Calculated properties

The (100) surface of Ba2Nb5O9 (space group P4/mmm) was studied in r²SCAN, where its surface energy per unit area equals 1.33 J m⁻².
Within derived from AMSET without the carriers' screening of phonons (r2SCAN's bands fitted to HSE06's, with spin-orbit coupling), and from the phonons' Boltzmann equation (r2SCAN+rVV10), hexagonal ZnTe (space group P63mc, no. 186) (temperature: 300) is found to have a p-type zT_max at 600 K with κ_lat extrapolated from 300 K of 0.104.